{"compound": "Sc2GaSb", "space_group": "Cmcm", "system": "-1.2% uniaxial strain along [001]", "method": "SOGGA", "computed band gap Eg [eV]": 0.00}
{"compound": "CoTi2S4", "space_group": "C2/m", "system": "at 2 GPa", "method": "hybrid DFT (HSE06)", "computed band gap Eg [eV]": 0.00}
{"compound": "Ag3Sn4", "space_group": "#164", "method": "DFT-PBEsol", "computed band gap Eg [eV]": 0.00}
{"compound": "C7H9NO2S", "space_group": "P1", "system": "+1.5% biaxial strain in the (100) plane", "method": "rMGGAC", "computed band gap Eg [eV]": 4.62}